Relaxed structures from a DFT study of interstitial B at the Si core of the basal 30° Shockley partial in SiC (P63mc)

They can include metastable forms and reference structures, such as a clean host or a free molecule. Learned potentials proposed many of the starting structures, and made any amorphous part.

The defect in the perfect supercell (BC448Si448, charge +3), relaxed in r2SCAN:
897
Lattice="18.6574 -20.1532 -1.5388 18.6574 20.1532 1.5388 0 0 12.3107" pbc="T T T"
Si 17.752 -17.628 -0.023
C 17.777 -15.757 0.012
Si 15.981 -15.112 0.002
Si 21.337 -15.091 -0.019
C 15.995 -13.233 0.001
C 21.323 -13.221 -0.002
Si 14.21 -12.594 -0.001
Si 19.546 -12.586 -0.004
Si 24.881 -12.593 -0.001
C 14.216 -10.704 0
C 19.545 -10.702 0
C 24.875 -10.703 0.001
Si 10.66 -10.079 -0.001
Si 15.989 -10.074 -0.001
Si 21.323 -10.071 -0.001
Si 26.654 -10.077 0
C 10.661 -8.191 0
C 15.992 -8.19 0
C 21.322 -8.189 0
C 26.652 -8.19 0
Si 7.109 -7.563 0
Si 12.438 -7.558 0
Si 17.768 -7.555 0
Si 23.099 -7.555 0
Si 28.428 -7.56 0
C 7.108 -5.665 0
C 12.438 -5.665 0
C 17.768 -5.664 0
C 23.098 -5.664 0
C 28.428 -5.665 0
Si 5.335 -5.049 -0.002
Si 10.664 -5.042 0
Si 15.992 -5.039 0
Si 21.321 -5.038 0
Si 26.65 -5.04 0
Si 31.978 -5.047 -0.001
C 5.332 -3.153 -0.001
C 10.662 -3.153 0
C 15.991 -3.152 0
C 21.322 -3.151 0
C 26.652 -3.152 0
C 31.982 -3.154 -0.001
Si 3.563 -2.531 -0.006
Si 8.89 -2.524 -0.001
Si 14.216 -2.52 0
Si 19.545 -2.519 0
Si 24.873 -2.52 0
Si 30.199 -2.524 0
C 3.556 -0.628 -0.002
C 8.884 -0.627 0
C 14.214 -0.626 0
C 19.545 -0.626 0
C 24.875 -0.626 0
C 30.206 -0.627 0
C 35.537 -0.63 0
Si 10.667 -0.003 0
Si 15.993 -0.002 0
Si 21.321 -0.001 0
Si 26.649 -0.002 0
Si 20.486 -17.56 1.451
C 15.101 -15.741 1.54
C 20.436 -15.72 1.535
Si 18.653 -15.092 1.534
C 13.326 -13.228 1.539
C 18.657 -13.225 1.539
C 23.985 -13.232 1.541
Si 16.874 -12.586 1.537
Si 22.216 -12.585 1.537
C 11.55 -10.703 1.539
C 16.88 -10.702 1.539
C 22.21 -10.701 1.539
Si 13.324 -10.075 1.538
Si 18.655 -10.071 1.538
Si 23.99 -10.073 1.539
C 7.996 -8.191 1.539
C 13.327 -8.19 1.538
C 18.657 -8.189 1.539
C 23.987 -8.19 1.539
C 29.317 -8.191 1.539
Si 9.774 -7.561 1.539
Si 15.103 -7.556 1.538
Si 20.434 -7.554 1.538
Si 25.764 -7.557 1.539
C 9.773 -5.665 1.539
C 15.103 -5.664 1.539
C 20.433 -5.664 1.539
C 25.763 -5.664 1.539
C 31.093 -5.665 1.538
Si 8 -5.046 1.538
Si 13.328 -5.04 1.539
Si 18.657 -5.038 1.538
Si 23.986 -5.038 1.538
Si 29.313 -5.043 1.538
C 7.997 -3.153 1.539
C 13.327 -3.152 1.539
C 18.656 -3.151 1.539
C 23.987 -3.152 1.538
C 29.316 -3.153 1.538
Si 6.229 -2.529 1.535
Si 11.553 -2.522 1.539
Si 16.88 -2.519 1.539
Si 22.209 -2.519 1.538
Si 27.536 -2.522 1.538
Si 32.86 -2.529 1.537
C 0.897 -0.637 1.521
C 6.222 -0.629 1.535
C 11.549 -0.627 1.539
C 16.88 -0.626 1.539
C 22.21 -0.626 1.538
C 27.54 -0.626 1.539
C 32.867 -0.629 1.538
Si 2.676 -0.01 1.524
Si 8.006 -0.005 1.538
Si 13.33 -0.002 1.539
Si 18.657 -0.001 1.539
Si 23.985 -0.002 1.538
Si 29.311 -0.003 1.538
Si 34.627 -0.014 1.525
C 2.675 1.882 1.522
C 7.988 1.885 1.541
C 13.325 1.886 1.539
C 18.656 1.887 1.539
C 23.987 1.887 1.538
C 29.318 1.885 1.538
Si 4.461 2.527 1.524
Si 9.777 2.519 1.54
Si 15.105 2.518 1.539
Si 20.433 2.518 1.538
Si 25.761 2.518 1.538
Si 31.085 2.52 1.537
C 4.442 4.413 1.536
C 9.77 4.412 1.54
C 15.102 4.412 1.539
C 20.433 4.413 1.538
C 25.764 4.412 1.538
C 31.095 4.411 1.538
Si 8.001 5.04 1.538
Si 13.328 5.036 1.539
Si 18.656 5.035 1.539
Si 23.985 5.035 1.538
Si 29.311 5.038 1.538
C 7.994 6.924 1.54
C 13.325 6.925 1.539
C 18.656 6.926 1.539
C 23.987 6.925 1.539
C 29.318 6.924 1.538
Si 11.551 7.556 1.539
Si 16.88 7.553 1.539
Si 22.21 7.554 1.539
Si 27.538 7.556 1.538
C 11.548 9.45 1.539
C 16.879 9.451 1.539
C 22.211 9.451 1.539
C 27.542 9.45 1.539
Si 13.326 10.072 1.539
Si 18.656 10.07 1.539
Si 23.988 10.071 1.538
C 13.325 11.963 1.539
C 18.656 11.965 1.539
C 23.988 11.963 1.539
Si 15.1 12.588 1.538
Si 20.434 12.586 1.538
C 15.102 14.487 1.538
C 20.433 14.488 1.538
Si 18.657 15.099 1.536
C 18.655 16.998 1.537
Si 16.874 17.62 1.536
C 34.663 1.878 1.555
C 18.723 -18.318 1.653
B 19.546 -18.898 3.077
Si 17.662 -17.561 3.078
C 17.764 -15.721 3.078
Si 15.964 -15.092 3.077
Si 21.331 -15.091 3.078
C 15.989 -13.222 3.078
C 21.322 -13.224 3.077
Si 14.205 -12.588 3.078
Si 19.545 -12.584 3.077
Si 24.881 -12.593 3.077
C 14.214 -10.701 3.077
C 19.545 -10.701 3.077
C 24.875 -10.703 3.077
Si 10.66 -10.078 3.078
Si 15.989 -10.073 3.078
Si 21.323 -10.07 3.077
Si 26.654 -10.077 3.078
C 10.662 -8.191 3.078
C 15.992 -8.19 3.077
C 21.322 -8.189 3.077
C 26.652 -8.191 3.078
Si 7.11 -7.564 3.077
Si 12.438 -7.559 3.077
Si 17.768 -7.555 3.077
Si 23.099 -7.555 3.077
Si 28.428 -7.56 3.077
C 7.108 -5.666 3.078
C 12.438 -5.665 3.078
C 17.768 -5.664 3.077
C 23.098 -5.664 3.077
C 28.428 -5.665 3.077
Si 5.336 -5.051 3.075
Si 10.664 -5.042 3.077
Si 15.992 -5.038 3.078
Si 21.321 -5.037 3.077
Si 26.65 -5.04 3.077
Si 31.977 -5.047 3.077
C 5.334 -3.155 3.077
C 10.662 -3.153 3.078
C 15.992 -3.152 3.078
C 21.322 -3.151 3.077
C 26.651 -3.152 3.077
C 31.98 -3.153 3.077
Si 3.568 -2.544 3.063
Si 8.891 -2.525 3.077
Si 14.217 -2.52 3.077
Si 19.545 -2.519 3.077
Si 24.873 -2.52 3.077
Si 30.197 -2.524 3.077
C 3.565 -0.637 3.06
C 8.884 -0.628 3.077
C 14.214 -0.626 3.078
C 19.545 -0.626 3.077
C 24.875 -0.626 3.077
C 30.204 -0.628 3.078
C 35.515 -0.638 3.076
Si 5.357 -0.013 3.071
Si 10.667 -0.003 3.077
Si 15.993 -0.002 3.078
Si 21.321 -0.001 3.077
Si 26.648 -0.002 3.077
Si 31.97 -0.005 3.075
C 5.308 1.878 3.08
C 10.659 1.885 3.078
C 15.991 1.887 3.078
C 21.322 1.887 3.077
C 26.652 1.886 3.077
C 31.979 1.884 3.077
Si 7.116 2.521 3.081
Si 12.441 2.518 3.078
Si 17.769 2.518 3.078
Si 23.097 2.518 3.077
Si 28.423 2.518 3.077
Si 33.734 2.526 3.072
C 7.102 4.41 3.079
C 12.436 4.412 3.078
C 17.768 4.413 3.078
C 23.099 4.413 3.077
C 28.43 4.412 3.077
Si 5.337 5.042 3.071
Si 10.664 5.037 3.078
Si 15.992 5.035 3.078
Si 21.321 5.035 3.077
Si 26.648 5.036 3.077
Si 31.97 5.043 3.077
C 10.66 6.924 3.078
C 15.991 6.925 3.078
C 21.322 6.926 3.077
C 26.653 6.925 3.077
Si 8.887 7.558 3.077
Si 14.216 7.554 3.077
Si 19.545 7.553 3.077
Si 24.874 7.555 3.077
Si 30.201 7.559 3.077
C 8.883 9.45 3.078
C 14.214 9.451 3.078
C 19.545 9.452 3.078
C 24.876 9.451 3.078
Si 10.662 10.074 3.078
Si 15.991 10.07 3.077
Si 21.322 10.07 3.078
Si 26.653 10.072 3.077
C 15.991 11.965 3.078
C 21.322 11.965 3.078
Si 12.435 12.591 3.077
Si 17.767 12.588 3.078
Si 23.101 12.587 3.077
C 17.769 14.495 3.079
C 23.1 14.488 3.077
Si 15.985 15.101 3.076
Si 21.327 15.098 3.073
C 15.988 16.998 3.076
C 21.325 16.998 3.074
Si 19.553 17.608 3.062
C 18.723 -18.318 4.502
Si 18.603 20.064 4.529
C 15.101 -15.741 4.615
C 20.436 -15.72 4.62
Si 18.654 -15.091 4.621
C 13.326 -13.228 4.616
C 18.657 -13.225 4.616
C 23.985 -13.232 4.614
Si 16.874 -12.586 4.618
Si 22.216 -12.585 4.618
C 11.55 -10.703 4.616
C 16.88 -10.702 4.616
C 22.21 -10.701 4.616
Si 13.324 -10.076 4.617
Si 18.655 -10.071 4.617
Si 23.99 -10.073 4.616
C 7.996 -8.191 4.616
C 13.327 -8.19 4.617
C 18.657 -8.189 4.616
C 23.987 -8.19 4.616
C 29.317 -8.191 4.616
Si 9.774 -7.561 4.616
Si 15.103 -7.556 4.617
Si 20.434 -7.554 4.616
Si 25.764 -7.557 4.616
C 9.773 -5.665 4.616
C 15.103 -5.664 4.616
C 20.433 -5.664 4.616
C 25.763 -5.664 4.616
C 31.093 -5.665 4.616
Si 8 -5.046 4.616
Si 13.328 -5.04 4.616
Si 18.657 -5.038 4.616
Si 23.986 -5.038 4.616
Si 29.313 -5.043 4.616
C 7.997 -3.154 4.616
C 13.327 -3.152 4.616
C 18.656 -3.151 4.616
C 23.987 -3.152 4.616
C 29.316 -3.153 4.616
Si 6.228 -2.531 4.616
Si 11.553 -2.522 4.616
Si 16.881 -2.519 4.616
Si 22.209 -2.519 4.616
Si 27.535 -2.522 4.616
Si 32.857 -2.529 4.616
C 6.219 -0.63 4.616
C 11.549 -0.627 4.616
C 16.88 -0.626 4.616
C 22.21 -0.626 4.616
C 27.54 -0.627 4.616
C 32.867 -0.628 4.616
C 0.887 -0.483 4.616
Si 2.768 -0.088 4.616
Si 8.008 -0.006 4.616
Si 13.33 -0.002 4.616
Si 18.657 -0.001 4.616
Si 23.985 -0.002 4.616
Si 29.31 -0.003 4.616
Si 34.624 -0.01 4.616
C 2.527 1.834 4.616
C 7.99 1.884 4.616
C 13.325 1.886 4.616
C 18.656 1.887 4.616
C 23.987 1.887 4.616
C 29.317 1.885 4.616
C 34.628 1.881 4.616
Si 4.476 2.527 4.616
Si 9.779 2.519 4.616
Si 15.105 2.518 4.616
Si 20.433 2.518 4.616
Si 25.761 2.518 4.616
Si 31.082 2.52 4.616
C 4.426 4.397 4.616
C 9.769 4.411 4.616
C 15.102 4.413 4.616
C 20.433 4.413 4.616
C 25.764 4.412 4.616
C 31.094 4.412 4.616
Si 8.001 5.04 4.616
Si 13.328 5.036 4.616
Si 18.657 5.035 4.616
Si 23.985 5.035 4.616
Si 29.31 5.038 4.616
C 7.994 6.924 4.616
C 13.325 6.925 4.616
C 18.657 6.926 4.616
C 23.987 6.925 4.616
C 29.318 6.925 4.616
Si 11.551 7.556 4.616
Si 16.88 7.554 4.616
Si 22.21 7.554 4.616
Si 27.538 7.556 4.616
C 11.548 9.45 4.616
C 16.88 9.452 4.616
C 22.211 9.452 4.616
C 27.542 9.45 4.616
Si 13.326 10.072 4.616
Si 18.657 10.07 4.616
Si 23.988 10.071 4.617
C 13.325 11.963 4.616
C 18.657 11.966 4.617
C 23.988 11.965 4.617
Si 15.1 12.588 4.616
Si 20.434 12.587 4.616
C 15.101 14.488 4.616
C 20.433 14.494 4.616
Si 18.657 15.099 4.618
C 18.657 17.026 4.619
Si 16.858 17.609 4.614
Si 20.485 -17.56 4.704
C 17.777 -15.757 6.143
Si 17.752 -17.628 6.178
Si 15.981 -15.112 6.153
Si 21.337 -15.091 6.173
C 15.995 -13.233 6.154
C 21.323 -13.221 6.157
Si 14.21 -12.594 6.156
Si 19.546 -12.585 6.159
Si 24.881 -12.593 6.155
C 14.216 -10.704 6.155
C 19.545 -10.701 6.155
C 24.875 -10.703 6.154
Si 10.66 -10.079 6.156
Si 15.989 -10.074 6.156
Si 21.323 -10.071 6.156
Si 26.654 -10.077 6.155
C 10.662 -8.191 6.155
C 15.992 -8.19 6.155
C 21.322 -8.189 6.155
C 26.652 -8.191 6.155
Si 7.11 -7.564 6.155
Si 12.438 -7.559 6.155
Si 17.768 -7.555 6.155
Si 23.099 -7.555 6.155
Si 28.428 -7.56 6.155
C 7.108 -5.666 6.155
C 12.438 -5.665 6.155
C 17.768 -5.664 6.155
C 23.098 -5.664 6.155
C 28.428 -5.665 6.155
Si 5.336 -5.051 6.157
Si 10.664 -5.042 6.155
Si 15.992 -5.039 6.155
Si 21.321 -5.038 6.155
Si 26.65 -5.04 6.155
Si 31.977 -5.047 6.155
C 5.334 -3.155 6.156
C 10.662 -3.153 6.155
C 15.992 -3.152 6.155
C 21.322 -3.151 6.155
C 26.651 -3.152 6.155
C 31.98 -3.153 6.156
Si 3.568 -2.544 6.169
Si 8.891 -2.525 6.156
Si 14.217 -2.52 6.155
Si 19.545 -2.519 6.155
Si 24.873 -2.52 6.155
Si 30.197 -2.524 6.156
C 3.565 -0.637 6.172
C 8.884 -0.628 6.155
C 14.214 -0.626 6.155
C 19.545 -0.626 6.155
C 24.875 -0.626 6.155
C 30.204 -0.628 6.155
C 35.515 -0.638 6.156
Si 5.356 -0.013 6.161
Si 10.667 -0.003 6.155
Si 15.993 -0.002 6.155
Si 21.321 -0.001 6.155
Si 26.648 -0.002 6.155
Si 31.97 -0.005 6.157
C 5.308 1.878 6.152
C 10.658 1.885 6.155
C 15.991 1.887 6.155
C 21.322 1.887 6.155
C 26.652 1.886 6.155
C 31.979 1.884 6.156
Si 7.116 2.521 6.152
Si 12.441 2.518 6.155
Si 17.769 2.518 6.155
Si 23.097 2.518 6.155
Si 28.423 2.518 6.156
Si 33.733 2.526 6.161
C 7.102 4.41 6.154
C 12.436 4.412 6.155
C 17.768 4.413 6.155
C 23.099 4.413 6.155
C 28.43 4.412 6.156
Si 5.337 5.042 6.162
Si 10.664 5.037 6.155
Si 15.992 5.035 6.155
Si 21.321 5.035 6.155
Si 26.648 5.036 6.155
Si 31.97 5.043 6.156
C 10.66 6.924 6.155
C 15.991 6.926 6.155
C 21.322 6.926 6.155
C 26.653 6.925 6.155
Si 8.887 7.558 6.155
Si 14.216 7.554 6.155
Si 19.545 7.553 6.155
Si 24.874 7.555 6.155
Si 30.201 7.559 6.156
C 8.883 9.45 6.155
C 14.214 9.451 6.155
C 19.545 9.452 6.155
C 24.876 9.451 6.155
Si 10.662 10.074 6.155
Si 15.991 10.07 6.155
Si 21.322 10.07 6.155
Si 26.653 10.072 6.155
C 15.991 11.965 6.155
C 21.322 11.966 6.155
Si 12.435 12.591 6.155
Si 17.767 12.587 6.155
Si 23.1 12.589 6.155
C 17.767 14.494 6.155
C 23.097 14.495 6.155
Si 15.983 15.099 6.155
Si 21.322 15.1 6.155
C 15.985 16.998 6.155
C 21.319 17.026 6.155
Si 19.545 17.587 6.155
C 18.666 -18.275 7.68
Si 20.441 -17.625 7.71
C 15.108 -15.744 7.693
C 20.437 -15.74 7.695
Si 18.663 -15.111 7.698
C 13.328 -13.23 7.694
C 18.656 -13.233 7.692
C 23.988 -13.227 7.694
Si 16.877 -12.592 7.695
Si 22.217 -12.585 7.697
C 11.55 -10.704 7.694
C 16.88 -10.704 7.694
C 22.21 -10.7 7.694
Si 13.325 -10.077 7.694
Si 18.655 -10.073 7.695
Si 23.99 -10.073 7.694
C 7.996 -8.191 7.694
C 13.327 -8.191 7.694
C 18.657 -8.19 7.694
C 23.987 -8.189 7.694
C 29.317 -8.191 7.694
Si 9.774 -7.561 7.694
Si 15.103 -7.557 7.694
Si 20.433 -7.555 7.694
Si 25.764 -7.557 7.694
C 9.773 -5.665 7.694
C 15.103 -5.665 7.694
C 20.433 -5.664 7.694
C 25.764 -5.664 7.694
C 31.093 -5.665 7.694
Si 8 -5.046 7.695
Si 13.328 -5.04 7.694
Si 18.657 -5.038 7.694
Si 23.986 -5.039 7.694
Si 29.313 -5.043 7.694
C 7.997 -3.153 7.694
C 13.327 -3.152 7.694
C 18.657 -3.151 7.694
C 23.987 -3.152 7.694
C 29.316 -3.153 7.694
Si 6.229 -2.529 7.697
Si 11.553 -2.522 7.694
Si 16.881 -2.519 7.694
Si 22.209 -2.519 7.694
Si 27.536 -2.522 7.694
Si 32.86 -2.529 7.695
C 0.897 -0.637 7.712
C 6.222 -0.629 7.697
C 11.549 -0.627 7.694
C 16.88 -0.626 7.694
C 22.21 -0.626 7.694
C 27.54 -0.626 7.694
C 32.867 -0.629 7.694
Si 2.676 -0.01 7.708
Si 8.006 -0.005 7.695
Si 13.33 -0.002 7.694
Si 18.657 -0.001 7.694
Si 23.985 -0.002 7.694
Si 29.311 -0.003 7.695
Si 34.627 -0.014 7.708
C 2.675 1.882 7.711
C 7.988 1.885 7.691
C 13.325 1.886 7.694
C 18.656 1.887 7.694
C 23.987 1.887 7.694
C 29.318 1.885 7.695
C 34.663 1.878 7.678
Si 4.461 2.527 7.709
Si 9.777 2.519 7.692
Si 15.105 2.518 7.694
Si 20.433 2.518 7.694
Si 25.761 2.518 7.694
Si 31.085 2.52 7.696
C 4.442 4.413 7.697
C 9.77 4.412 7.693
C 15.102 4.413 7.694
C 20.433 4.413 7.694
C 25.764 4.412 7.694
C 31.095 4.411 7.695
Si 8.001 5.04 7.695
Si 13.328 5.036 7.694
Si 18.656 5.035 7.694
Si 23.985 5.035 7.694
Si 29.311 5.038 7.695
C 7.994 6.924 7.693
C 13.325 6.925 7.694
C 18.656 6.926 7.694
C 23.987 6.925 7.694
C 29.318 6.924 7.694
Si 11.551 7.556 7.694
Si 16.88 7.554 7.694
Si 22.21 7.554 7.694
Si 27.538 7.556 7.694
C 11.548 9.45 7.694
C 16.88 9.452 7.694
C 22.211 9.452 7.694
C 27.542 9.45 7.694
Si 13.326 10.072 7.694
Si 18.656 10.07 7.694
Si 23.988 10.071 7.694
C 13.325 11.963 7.694
C 18.657 11.966 7.693
C 23.988 11.965 7.693
Si 15.1 12.588 7.694
Si 20.434 12.587 7.694
C 15.101 14.488 7.694
C 20.433 14.494 7.694
Si 18.657 15.099 7.692
C 18.657 17.026 7.691
Si 16.858 17.609 7.696
Si 18.603 20.064 7.781
Si 17.758 -17.63 9.233
C 17.772 -15.745 9.233
Si 15.988 -15.11 9.233
Si 21.333 -15.105 9.233
C 15.993 -13.231 9.233
C 21.323 -13.227 9.233
Si 14.211 -12.594 9.233
Si 19.546 -12.592 9.233
Si 24.882 -12.591 9.233
C 14.215 -10.704 9.233
C 19.544 -10.705 9.233
C 24.876 -10.702 9.233
Si 10.66 -10.079 9.233
Si 15.989 -10.075 9.233
Si 21.322 -10.072 9.233
Si 26.655 -10.076 9.233
C 10.662 -8.191 9.233
C 15.992 -8.191 9.233
C 21.321 -8.189 9.233
C 26.652 -8.19 9.233
Si 7.109 -7.563 9.233
Si 12.438 -7.559 9.233
Si 17.768 -7.555 9.233
Si 23.099 -7.556 9.233
Si 28.429 -7.56 9.233
C 7.108 -5.665 9.233
C 12.438 -5.665 9.233
C 17.768 -5.664 9.233
C 23.098 -5.664 9.233
C 28.429 -5.665 9.233
Si 5.335 -5.049 9.234
Si 10.664 -5.042 9.233
Si 15.992 -5.039 9.233
Si 21.321 -5.038 9.233
Si 26.65 -5.04 9.233
Si 31.978 -5.047 9.233
C 5.332 -3.153 9.233
C 10.662 -3.153 9.233
C 15.991 -3.152 9.233
C 21.322 -3.151 9.233
C 26.652 -3.152 9.233
C 31.982 -3.154 9.233
Si 3.563 -2.531 9.238
Si 8.89 -2.524 9.233
Si 14.216 -2.52 9.233
Si 19.545 -2.519 9.233
Si 24.873 -2.52 9.233
Si 30.199 -2.524 9.233
C 3.556 -0.628 9.234
C 8.884 -0.627 9.233
C 14.214 -0.626 9.233
C 19.545 -0.626 9.233
C 24.875 -0.626 9.233
C 30.205 -0.627 9.233
C 35.537 -0.63 9.233
Si 5.341 -0.006 9.236
Si 10.667 -0.003 9.233
Si 15.993 -0.002 9.233
Si 21.321 -0.001 9.233
Si 26.649 -0.002 9.233
Si 31.973 -0.006 9.235
C 5.333 1.884 9.235
C 10.658 1.886 9.232
C 15.99 1.887 9.233
C 21.322 1.887 9.233
C 26.654 1.886 9.233
C 31.991 1.884 9.229
Si 7.117 2.521 9.235
Si 12.44 2.518 9.232
Si 17.769 2.518 9.233
Si 23.097 2.518 9.233
Si 28.425 2.518 9.234
Si 33.757 2.521 9.236
C 7.108 4.412 9.233
C 12.436 4.412 9.232
C 17.767 4.413 9.233
C 23.099 4.413 9.233
C 28.43 4.412 9.233
Si 5.341 5.045 9.237
Si 10.664 5.037 9.233
Si 15.992 5.035 9.233
Si 21.321 5.035 9.233
Si 26.649 5.036 9.233
Si 31.978 5.04 9.233
C 10.66 6.924 9.232
C 15.991 6.925 9.233
C 21.322 6.926 9.233
C 26.653 6.925 9.233
Si 8.887 7.558 9.233
Si 14.215 7.554 9.233
Si 19.545 7.553 9.233
Si 24.874 7.555 9.233
Si 30.203 7.557 9.233
C 8.883 9.45 9.232
C 14.214 9.451 9.233
C 19.545 9.452 9.233
C 24.876 9.451 9.232
Si 10.661 10.074 9.233
Si 15.991 10.07 9.233
Si 21.322 10.07 9.233
Si 26.653 10.072 9.233
C 15.991 11.964 9.233
C 21.322 11.965 9.232
Si 12.435 12.591 9.233
Si 17.767 12.588 9.232
Si 23.101 12.587 9.233
C 17.769 14.495 9.23
C 23.1 14.488 9.233
Si 15.985 15.101 9.234
Si 21.327 15.098 9.237
C 15.988 16.998 9.235
C 21.325 16.998 9.236
Si 19.553 17.608 9.248
C 18.666 -18.275 10.785
Si 20.441 -17.625 10.755
C 15.108 -15.744 10.773
C 20.437 -15.74 10.77
Si 18.663 -15.111 10.768
C 13.328 -13.23 10.772
C 18.656 -13.233 10.774
C 23.988 -13.227 10.771
Si 16.877 -12.592 10.771
Si 22.217 -12.585 10.768
C 11.55 -10.704 10.772
C 16.88 -10.704 10.772
C 22.21 -10.7 10.771
Si 13.325 -10.077 10.771
Si 18.655 -10.073 10.771
Si 23.99 -10.073 10.772
C 7.996 -8.191 10.772
C 13.327 -8.191 10.772
C 18.657 -8.19 10.771
C 23.987 -8.189 10.772
C 29.317 -8.191 10.772
Si 9.774 -7.561 10.772
Si 15.103 -7.557 10.771
Si 20.433 -7.555 10.771
Si 25.764 -7.557 10.772
C 9.773 -5.665 10.772
C 15.103 -5.665 10.772
C 20.433 -5.664 10.772
C 25.764 -5.664 10.772
C 31.094 -5.666 10.772
Si 8 -5.045 10.772
Si 13.328 -5.04 10.772
Si 18.657 -5.038 10.771
Si 23.986 -5.039 10.771
Si 29.314 -5.043 10.772
C 7.997 -3.153 10.772
C 13.326 -3.152 10.772
C 18.657 -3.151 10.772
C 23.987 -3.152 10.772
C 29.317 -3.153 10.772
Si 6.228 -2.527 10.771
Si 11.553 -2.522 10.772
Si 16.88 -2.519 10.772
Si 22.209 -2.519 10.771
Si 27.536 -2.521 10.772
Si 32.864 -2.527 10.772
C 0.891 -0.63 10.772
C 6.22 -0.628 10.771
C 11.549 -0.626 10.772
C 16.879 -0.626 10.772
C 22.21 -0.626 10.772
C 27.541 -0.626 10.772
C 32.871 -0.629 10.772
Si 2.67 -0.007 10.771
Si 8.004 -0.004 10.772
Si 13.329 -0.002 10.772
Si 18.657 -0.001 10.772
Si 23.985 -0.002 10.772
Si 29.312 -0.003 10.772
Si 34.638 -0.01 10.772
C 2.668 1.883 10.772
C 7.996 1.885 10.772
C 13.324 1.886 10.772
C 18.656 1.887 10.772
C 23.987 1.887 10.772
C 29.323 1.886 10.772
C 34.654 1.881 10.772
Si 4.452 2.523 10.771
Si 9.779 2.519 10.772
Si 15.104 2.518 10.772
Si 20.433 2.518 10.772
Si 25.761 2.518 10.772
Si 31.093 2.519 10.772
C 4.444 4.412 10.772
C 9.772 4.412 10.772
C 15.102 4.412 10.772
C 20.433 4.413 10.771
C 25.764 4.412 10.772
C 31.099 4.411 10.772
Si 8.003 5.04 10.772
Si 13.328 5.036 10.772
Si 18.656 5.035 10.772
Si 23.985 5.035 10.772
Si 29.314 5.037 10.772
C 7.995 6.925 10.772
C 13.325 6.925 10.772
C 18.656 6.926 10.771
C 23.987 6.925 10.771
C 29.32 6.924 10.772
Si 11.551 7.556 10.772
Si 16.88 7.553 10.772
Si 22.21 7.554 10.771
Si 27.539 7.555 10.772
C 27.542 9.45 10.772
C 11.548 9.45 10.772
C 16.879 9.451 10.771
C 22.211 9.451 10.771
Si 13.326 10.072 10.772
Si 18.656 10.07 10.771
Si 23.988 10.071 10.772
C 13.325 11.962 10.772
C 18.656 11.965 10.771
C 23.988 11.963 10.772
Si 15.1 12.588 10.772
Si 20.434 12.586 10.772
C 15.102 14.487 10.772
C 20.433 14.488 10.772
Si 18.657 15.099 10.774
C 18.655 16.998 10.774
Si 16.874 17.62 10.774
Si 18.649 20.139 10.788
Si 5.341 -0.006 12.307
Si 31.973 -0.006 12.308
C 5.333 1.884 12.308
C 10.658 1.886 12.312
C 15.99 1.887 12.31
C 21.322 1.887 12.31
C 26.654 1.886 12.31
C 31.991 1.884 12.314
Si 7.118 2.521 12.308
Si 12.44 2.518 12.311
Si 17.769 2.518 12.31
Si 23.097 2.518 12.31
Si 28.425 2.518 12.31
Si 33.757 2.521 12.307
C 7.108 4.412 12.31
C 12.436 4.412 12.311
C 17.768 4.413 12.31
C 23.099 4.413 12.31
C 28.431 4.412 12.31
Si 5.341 5.045 12.306
Si 10.664 5.037 12.311
Si 15.992 5.035 12.31
Si 21.321 5.035 12.31
Si 26.649 5.036 12.31
Si 31.977 5.04 12.311
C 10.66 6.924 12.311
C 15.991 6.925 12.31
C 21.322 6.926 12.31
C 26.653 6.924 12.31
Si 8.887 7.558 12.311
Si 14.215 7.554 12.31
Si 19.545 7.554 12.31
Si 24.875 7.554 12.31
Si 30.203 7.557 12.31
C 8.883 9.45 12.311
C 14.214 9.45 12.31
C 19.545 9.452 12.31
C 24.876 9.45 12.31
Si 10.661 10.074 12.311
Si 15.991 10.07 12.31
Si 21.322 10.069 12.31
Si 26.653 10.072 12.31
C 15.99 11.963 12.31
C 21.322 11.963 12.31
Si 12.435 12.591 12.31
Si 17.766 12.586 12.31
Si 23.101 12.588 12.31
C 17.767 14.487 12.31
C 23.1 14.488 12.31
Si 15.987 15.103 12.31
Si 21.326 15.102 12.31
C 15.99 16.998 12.31
C 21.323 17 12.31
Si 19.549 17.619 12.31
Si 18.649 20.139 13.832
